With r²SCAN+rVV10, we obtain for In2AlS4 (Imma) a ρ_calc of 4.27 g/cm^3, an E_hull (compound itself excluded from the hull) of 100 meV/atom, an energy of cohesion of 3.88 eV per atom and a total density of states (TDOS) at EF of 0.22 per eV per atom.

Calculations on Nb3VO5 (P21/m) with r²SCAN+U yield a ρ_calc of 6.88 g/cm^3, an E_hull (compound itself excluded from the hull) of 231 meV/atom and a total density of states (TDOS) at EF of 0.17 per eV per atom.